Relaxed structures from a DFT study of In at the coincidence interface of Ru(0001) with bcc Ta(110)

They can include metastable forms and reference structures, such as a clean host or a free molecule. Learned potentials proposed many of the starting structures, and made any amorphous part.

A periodic cell (InRu83Ta40), relaxed in r2SCAN with the first 22 atoms held:
124
Lattice="-4.0563 7.0257 0 -6.7605 -7.0257 0 -0.5443 -0.341 24.4468" pbc="T T T"
Ta -5.84 -5.061 20.402
Ta -8.843 -3.606 20.443
Ta -6.482 -2.196 20.449
Ta -9.472 -0.865 20.43
Ta -4.063 -0.865 20.43
Ta -7.08 0.648 20.432
Ta -1.671 0.648 20.432
Ta -4.488 1.965 20.402
Ta -7.491 3.42 20.443
Ta -5.131 4.83 20.449
Ru -6.695 -4.581 22.696
Ru -5.197 -2.349 22.712
Ru -7.977 -2.241 22.729
Ru -2.569 -2.241 22.729
Ru -9.255 0.135 22.736
Ru -3.846 0.135 22.736
Ru -7.994 2.344 22.735
Ru -2.585 2.344 22.735
Ru -5.344 2.445 22.696
Ru -3.846 4.677 22.712
Ru -6.494 -0.021 22.759
Ru -1.085 -0.021 22.759
Ru -6.048 -5.845 0.427
Ru -7.433 -3.508 0.42
Ru -4.72 -3.528 0.414
Ru -8.767 -1.16 0.416
Ru -6.049 -1.194 0.421
Ru -3.359 -1.159 0.414
Ru -7.38 1.157 0.438
Ru -4.697 1.179 0.434
Ru -1.972 1.157 0.438
Ru -6.082 3.52 0.414
Ru -3.369 3.497 0.406
Ru -4.695 5.832 0.419
Ru -6.068 -4.292 2.53
Ru -7.417 -1.961 2.52
Ru -4.703 -1.966 2.529
Ru -2.008 -1.958 2.515
Ru -8.763 0.383 2.524
Ru -6.052 0.376 2.532
Ru -3.352 0.384 2.527
Ru -0.642 0.374 2.527
Ru -7.417 2.723 2.532
Ru -4.717 2.735 2.53
Ru -2.01 2.723 2.531
Ru -3.35 5.062 2.517
Ru -6.069 -5.865 4.663
Ru -7.425 -3.528 4.676
Ru -4.716 -3.523 4.679
Ru -8.773 -1.182 4.673
Ru -6.07 -1.193 4.657
Ru -3.361 -1.193 4.655
Ru -7.432 1.162 4.653
Ru -4.718 1.161 4.678
Ru -2.004 1.159 4.654
Ru -6.077 3.509 4.663
Ru -3.358 3.509 4.659
Ru -4.713 5.843 4.677
Ru -6.104 0.37 6.744
Ru -3.354 0.358 6.747
Ru -6.071 -4.311 6.816
Ru -7.421 -1.975 6.798
Ru -4.716 -1.959 6.814
Ru -2.014 -1.974 6.8
Ru -8.781 0.376 6.812
Ru -0.672 0.385 6.808
Ru -7.427 2.716 6.821
Ru -4.72 2.735 6.756
Ru -2.027 2.715 6.821
Ru -3.365 5.063 6.807
Ru -6.1 -5.892 8.925
Ru -7.428 -3.543 8.914
Ru -4.73 -3.509 8.932
Ru -3.319 -1.253 8.927
Ru -8.763 -1.207 8.906
Ru -6.1 -1.222 8.923
Ru -7.504 1.169 8.946
Ru -2.015 1.169 8.923
Ru -6.101 3.522 8.933
Ru -3.359 3.546 8.93
Ru -4.731 5.844 8.928
In -4.757 1.131 9.005
Ru -7.341 -2.066 11.035
Ru -6.048 -4.378 11.076
Ru -4.71 -1.882 11.089
Ru -8.863 0.32 11.05
Ru -0.768 0.441 11.08
Ru -7.475 2.756 11.081
Ru -2.058 2.754 11.07
Ru -5.976 4.982 11.081
Ru -3.343 5.126 11.069
Ru -3.405 0.295 11.202
Ru -4.671 2.668 11.232
Ru -6.297 0.383 11.263
Ta -7.369 -4.252 13.349
Ta -4.951 -2.928 13.364
Ta -7.959 -1.396 13.355
Ta -2.572 -1.413 13.408
Ta -10.802 -0.11 13.386
Ta -8.404 1.36 13.376
Ta -2.952 1.368 13.414
Ta -6.03 2.765 13.389
Ta -3.595 4.106 13.38
Ta -5.36 -0.085 13.453
Ta -5.892 -4.969 15.731
Ta -8.848 -3.594 15.728
Ta -6.441 -2.172 15.731
Ta -9.402 -0.773 15.723
Ta -7.504 3.435 15.741
Ta -3.986 -0.773 15.761
Ta -6.96 0.628 15.768
Ta -1.529 0.615 15.763
Ta -4.538 2.052 15.758
Ta -5.084 4.847 15.753
Ta -7.373 -4.308 18.052
Ta -4.968 -2.89 18.074
Ta -7.927 -1.506 18.069
Ta -2.515 -1.51 18.084
Ta -10.916 -0.081 18.071
Ta -5.511 -0.08 18.08
Ta -8.47 1.323 18.077
Ta -3.057 1.321 18.084
Ta -6.023 2.717 18.063
Ta -3.611 4.139 18.075

A slab (InRu83Ta40), relaxed in r2SCAN with the first 22 atoms held:
124
Lattice="-4.0563 7.0257 0 -6.7605 -7.0257 0 0 0 34.99" pbc="T T F"
Ta -5.84 -5.061 13.443
Ta -4.488 1.965 13.443
Ta -6.482 -2.196 13.49
Ta -9.472 -0.865 13.47
Ta -4.063 -0.865 13.47
Ta -7.08 0.648 13.472
Ta -1.671 0.648 13.472
Ta -7.491 3.42 13.483
Ta -2.083 3.42 13.483
Ta -5.131 4.83 13.49
Ru -6.695 -4.581 15.737
Ru -5.344 2.445 15.737
Ru -5.197 -2.349 15.753
Ru -7.977 -2.241 15.77
Ru -2.569 -2.241 15.77
Ru -6.494 -0.021 15.8
Ru -1.085 -0.021 15.8
Ru -9.255 0.135 15.776
Ru -3.846 0.135 15.776
Ru -7.994 2.344 15.776
Ru -2.585 2.344 15.776
Ru -3.846 4.677 15.753
Ta -7.412 -4.319 6.5
Ta -4.973 -2.914 6.5
Ta -7.949 -1.505 6.505
Ta -2.54 -1.505 6.505
Ta -5.512 -0.103 6.5
Ta -0.103 -0.103 6.499
Ta -8.49 1.303 6.503
Ta -3.082 1.303 6.503
Ta -6.06 2.707 6.5
Ta -3.621 4.111 6.5
Ta -5.919 -5.017 8.766
Ta -3.484 -3.614 8.76
Ta -6.462 -2.211 8.765
Ta -9.44 -0.805 8.765
Ta -4.031 -0.806 8.765
Ta -7.002 0.598 8.766
Ta -1.593 0.598 8.766
Ta -4.566 2.008 8.766
Ta -2.132 3.412 8.76
Ta -5.11 4.815 8.765
Ta -7.392 -4.325 11.09
Ta -4.983 -2.901 11.107
Ta -7.942 -1.517 11.108
Ta -2.534 -1.518 11.109
Ta -5.527 -0.097 11.109
Ta -0.119 -0.098 11.109
Ta -8.489 1.305 11.111
Ta -3.08 1.304 11.11
Ta -6.04 2.7 11.09
Ta -3.631 4.124 11.107
Ru -6.586 -6.183 17.917
Ru -5.257 -3.866 17.906
Ru -7.971 -3.844 17.907
Ru -9.303 -1.496 17.912
Ru -6.585 -1.531 17.916
Ru -3.895 -1.497 17.913
Ru -7.917 0.819 17.934
Ru -5.235 0.843 17.916
Ru -2.507 0.821 17.928
Ru -6.617 3.184 17.915
Ru -3.904 3.158 17.899
Ru -5.233 5.495 17.917
Ru -6.603 -4.627 20.019
Ru -7.951 -2.291 20.014
Ru -5.238 -2.296 20.015
Ru -2.541 -2.29 20.014
Ru -6.585 0.043 20.028
Ru -1.175 0.044 20.023
Ru -9.295 0.05 20.027
Ru -3.886 0.053 20.019
Ru -7.95 2.389 20.019
Ru -5.248 2.399 20.018
Ru -2.541 2.391 20.033
Ru -3.883 4.729 20.013
Ru -6.592 -6.195 22.17
Ru -7.948 -3.856 22.161
Ru -5.242 -3.853 22.158
Ru -9.299 -1.512 22.173
Ru -6.594 -1.512 22.154
Ru -3.891 -1.512 22.157
Ru -7.945 0.829 22.158
Ru -5.239 0.831 22.167
Ru -2.535 0.831 22.155
Ru -6.594 3.172 22.159
Ru -3.889 3.173 22.159
Ru -5.239 5.513 22.152
Ru -6.596 -4.632 24.305
Ru -7.944 -2.295 24.304
Ru -5.243 -2.293 24.3
Ru -2.536 -2.293 24.303
Ru -9.301 0.046 24.316
Ru -1.186 0.049 24.3
Ru -6.59 0.051 24.305
Ru -3.887 0.051 24.299
Ru -7.947 2.393 24.297
Ru -5.24 2.393 24.302
Ru -2.537 2.393 24.32
Ru -3.891 4.733 24.301
Ru -6.597 -6.191 26.445
Ru -7.957 -3.861 26.421
Ru -5.235 -3.852 26.432
Ru -9.296 -1.518 26.447
Ru -6.591 -1.509 26.432
Ru -3.89 -1.51 26.427
Ru -7.947 0.828 26.432
Ru -5.24 0.836 26.442
Ru -2.537 0.843 26.412
Ru -6.6 3.17 26.432
Ru -3.878 3.167 26.413
Ru -5.245 5.513 26.433
Ru -6.527 -4.636 28.496
Ru -5.231 -2.261 28.472
Ru -2.543 -2.291 28.471
Ru -7.907 -2.231 28.496
Ru -9.299 0.047 28.493
Ru -6.6 0.028 28.482
Ru -3.93 -0.005 28.491
Ru -1.135 -0.014 28.493
Ru -7.947 2.387 28.474
Ru -5.298 2.401 28.491
Ru -3.933 4.799 28.494
In -2.534 2.392 29.045

A slab (InRu84Ta40), relaxed in r2SCAN with the first 22 atoms held:
125
Lattice="-4.0563 7.0257 0 -6.7605 -7.0257 0 0 0 34.99" pbc="T T F"
Ta -5.84 -5.061 13.443
Ta -4.488 1.965 13.443
Ta -6.482 -2.196 13.49
Ta -9.472 -0.865 13.47
Ta -4.063 -0.865 13.47
Ta -7.08 0.648 13.472
Ta -1.671 0.648 13.472
Ta -7.491 3.42 13.483
Ta -2.083 3.42 13.483
Ta -5.131 4.83 13.49
Ru -6.695 -4.581 15.737
Ru -5.344 2.445 15.737
Ru -5.197 -2.349 15.753
Ru -7.977 -2.241 15.77
Ru -2.569 -2.241 15.77
Ru -6.494 -0.021 15.8
Ru -1.085 -0.021 15.8
Ru -9.255 0.135 15.776
Ru -3.846 0.135 15.776
Ru -7.994 2.344 15.776
Ru -2.585 2.344 15.776
Ru -3.846 4.677 15.753
In -5.909 -5.007 4.193
Ta -7.459 -4.289 6.509
Ta -4.98 -2.92 6.462
Ta -7.949 -1.509 6.462
Ta -2.54 -1.504 6.473
Ta -5.503 -0.086 6.483
Ta -0.099 -0.095 6.46
Ta -8.446 1.27 6.519
Ta -3.094 1.293 6.48
Ta -6.05 2.718 6.477
Ta -3.633 4.093 6.483
Ta -3.481 -3.611 8.75
Ta -5.92 -5.018 8.754
Ta -6.459 -2.207 8.759
Ta -9.444 -0.812 8.758
Ta -4.026 -0.809 8.751
Ta -6.989 0.587 8.784
Ta -1.598 0.594 8.756
Ta -4.567 2.007 8.771
Ta -2.147 3.421 8.776
Ta -5.116 4.818 8.752
Ta -7.387 -4.328 11.091
Ta -4.984 -2.905 11.107
Ta -7.942 -1.518 11.111
Ta -2.535 -1.52 11.104
Ta -5.525 -0.103 11.107
Ta -0.12 -0.096 11.108
Ta -8.493 1.307 11.113
Ta -3.081 1.306 11.113
Ta -6.041 2.699 11.092
Ta -3.636 4.13 11.105
Ru -6.587 -6.182 17.916
Ru -5.257 -3.866 17.904
Ru -7.969 -3.842 17.912
Ru -9.303 -1.496 17.911
Ru -6.586 -1.53 17.915
Ru -3.895 -1.495 17.91
Ru -7.917 0.821 17.934
Ru -5.235 0.844 17.916
Ru -2.509 0.821 17.933
Ru -6.617 3.184 17.913
Ru -3.905 3.16 17.904
Ru -5.234 5.495 17.915
Ru -6.601 -4.624 20.021
Ru -7.949 -2.289 20.017
Ru -5.237 -2.295 20.016
Ru -2.541 -2.289 20.018
Ru -6.585 0.045 20.026
Ru -1.177 0.045 20.026
Ru -9.294 0.053 20.022
Ru -3.886 0.053 20.022
Ru -7.949 2.392 20.02
Ru -5.249 2.401 20.021
Ru -2.541 2.392 20.02
Ru -3.885 4.73 20.016
Ru -6.592 -6.193 22.156
Ru -7.946 -3.853 22.162
Ru -5.242 -3.851 22.162
Ru -9.299 -1.509 22.159
Ru -6.592 -1.511 22.156
Ru -3.89 -1.509 22.158
Ru -7.944 0.831 22.158
Ru -5.24 0.833 22.156
Ru -2.536 0.831 22.158
Ru -6.594 3.173 22.162
Ru -3.89 3.174 22.161
Ru -5.24 5.515 22.156
Ru -6.593 -4.631 24.306
Ru -7.945 -2.29 24.304
Ru -5.241 -2.289 24.304
Ru -2.537 -2.29 24.304
Ru -9.296 0.052 24.304
Ru -6.593 0.052 24.305
Ru -3.888 0.052 24.304
Ru -1.185 0.052 24.305
Ru -7.945 2.394 24.305
Ru -5.241 2.394 24.306
Ru -2.537 2.394 24.305
Ru -3.889 4.737 24.304
Ru -6.594 -6.193 26.437
Ru -7.946 -3.851 26.439
Ru -5.241 -3.851 26.438
Ru -9.297 -1.509 26.44
Ru -6.593 -1.51 26.44
Ru -3.889 -1.509 26.44
Ru -7.946 0.833 26.44
Ru -5.242 0.833 26.437
Ru -2.537 0.833 26.44
Ru -6.594 3.175 26.439
Ru -3.889 3.174 26.438
Ru -5.241 5.516 26.44
Ru -6.594 -4.631 28.482
Ru -7.946 -2.29 28.483
Ru -5.242 -2.289 28.483
Ru -2.537 -2.29 28.483
Ru -9.3 0.051 28.483
Ru -6.595 0.051 28.483
Ru -3.892 0.051 28.483
Ru -1.186 0.051 28.483
Ru -7.946 2.393 28.483
Ru -5.242 2.394 28.482
Ru -2.538 2.393 28.483
Ru -3.89 4.736 28.483
